Calculated properties

Task: estimate the HSEsol result for Co2PdSe4 in P-1 (P-1 order).
Answer: electronic density of states near the Fermi level (within about 0.4 eV) 0.334 states/eV per atom

Q: What does r2SCAN give for AgAu5Sn4Sb4 in P-1 (at 1 GPa)?
A: The electronic density of states near the Fermi level (within about 0.4 eV) is 0.384 states/eV per atom.

Q: What does PBEsol give for ordered NiZr0.625Ti0.375 in I4/mmm (+0.75% shear strain between [100] and [001])?
A: The electronic density of states near the Fermi level (within about 0.4 eV) is 1.138 states/eV per atom, the energy relative to the unstrained structure is 0.086 meV atom⁻¹ and the τ is 0.248 GPa.

Task: estimate the r2SCAN+rVV10 result for B3In3N4P2 in P3m1 (on the lattice of Ga3B3N4P2).
Answer: electronic density of states near the Fermi level (within about 0.4 eV) 0.125 states/eV per atom

Task: estimate the BLYP result for CdCr2Te4 in Fd-3m.
Answer: electronic density of states near the Fermi level (within about 0.4 eV) 0.162 states/eV per atom, near-EF spin polarization 58.06 % and max. atomic spin moment ms 3.237 Bohr magnetons

Q: What does PBEsol give for RuFeIr6 in P4/mmm?
A: The electronic density of states near the Fermi level (within about 0.4 eV) is 1.022 states/eV per atom and the max. atomic spin moment ms is 2.159 Bohr magnetons.

Q: What does r2SCAN give for GdLiMg2 in I4/mmm?
A: The electronic density of states near the Fermi level (within about 0.4 eV) is 0.571 states/eV per atom, the G_VRH is 11.91 GPa, the Young's modulus (Voigt–Reuss–Hill average) is 31.67 GPa, the highest Gamma-point phonon wavenumber of the calculated cell is 273.8 cm^-1, the max. atomic spin moment ms is 7.714 Bohr magnetons and the Voigt-Reuss-Hill Poisson ratio ν_VRH is 0.330.

Q: What does revTPSS give for MgTi2O4 in Cmcm (+3% biaxial strain in the (001) plane)?
A: The electronic density of states near the Fermi level (within about 0.4 eV) is 0.465 states/eV per atom.

Q: What does HSE03 give for Au2CuAlTe4 in Aem2 (at 1.5 GPa)?
A: The electronic density of states near the Fermi level (within about 0.4 eV) is 0.468 states/eV per atom.

Task: estimate the WC result for N2TaW in P-3m1 (on the lattice of TaNbN2).
Answer: electronic density of states near the Fermi level (within about 0.4 eV) 0.375 states/eV per atom

Task: estimate the PBEsol result for ZrNiGe in Pnma (+2% uniaxial strain along [010], other dimensions held).
Answer: electronic density of states near the Fermi level (within about 0.4 eV) 0.520 states/eV per atom, energy relative to the unstrained structure 4.746 meV atom⁻¹ and uniaxial stress (+ tensile, − compressive) 4.948 GPa

Q: What does GAM give for Ta5Ga3 in I4/mcm (+1.6% biaxial strain in the (110) plane, other dimensions held)?
A: The electronic density of states near the Fermi level (within about 0.4 eV) is 0.617 states/eV per atom.

Q: What does PBEsol give for Mn3B in Pnma?
A: The electronic density of states near the Fermi level (within about 0.4 eV) is 0.995 states/eV per atom, the near-EF spin polarization is 18.35 % and the max. atomic spin moment ms is 1.556 Bohr magnetons.

Q: What does HSE06 give for NbMoTe4 in P-3m1 (-1% biaxial strain in the (0001) plane)?
A: The electronic density of states near the Fermi level (within about 0.4 eV) is 0.346 states/eV per atom.

Q: What does PBEsol give for Fe2TiO4 in Fd-3m?
A: The electronic density of states near the Fermi level (within about 0.4 eV) is 0.486 states/eV per atom, the near-EF spin polarization is -99.50 % and the max. atomic spin moment ms is 3.532 Bohr magnetons.
Experimentally, Fe2TiO4 (phase not stated) has an ordered moment of 4.2 μB (for Fe, 4.2 K).

Task: estimate the PBEsol result for IrMo12Rh3 in Fm-3.
Answer: electronic density of states near the Fermi level (within about 0.4 eV) 1.127 states/eV per atom

Q: What does PBEsol give for Cu12Zn3Sn in P4/mmm (at 16 GPa)?
A: The electronic density of states near the Fermi level (within about 0.4 eV) is 0.265 states/eV per atom.

Q: What does r2SCAN give for As5Cu4Y2 in I4/mmm (+1.6% uniaxial strain along [110])?
A: The electronic density of states near the Fermi level (within about 0.4 eV) is 0.299 states/eV per atom, the energy relative to the unstrained structure is 1.658 meV atom⁻¹ and the uniaxial stress (+ tensile, − compressive) is 1.649 GPa.

Q: What does WC give for FePt2Ta in I4/mmm (spins up-up-down)?
A: The electronic density of states near the Fermi level (within about 0.4 eV) is 0.691 states/eV per atom, the near-EF spin polarization is -13.28 %, the max. atomic spin moment ms is 2.402 Bohr magnetons and the ΔE vs. the FM-start solution is 98.07 meV per Fe atom.

Q: What does BEEF-vdW give for MoW3Rh8 in Pm?
A: The electronic density of states near the Fermi level (within about 0.4 eV) is 0.768 states/eV per atom.

Q: What does vdW-DF give for Al4CoNb4Pt3 in Pm?
A: The electronic density of states near the Fermi level (within about 0.4 eV) is 0.637 states/eV per atom.

Q: What does r2SCAN give for C7Ge8Si in P3m1?
A: The electronic density of states near the Fermi level (within about 0.4 eV) is 0.227 states/eV per atom.

Q: What does r2SCAN give for PdPtSb4 in Imma?
A: The electronic density of states near the Fermi level (within about 0.4 eV) is 0.316 states/eV per atom and the energy per atom referenced to the P4/mmm atomic arrangement is 0.939 meV atom⁻¹.

Q: What does HSE06+D3(BJ) give for ordered TiS0.2SeTe0.8 in P3m1 (on the lattice of Hf5SSe5Te4)?
A: The electronic density of states near the Fermi level (within about 0.4 eV) is 0.331 states/eV per atom.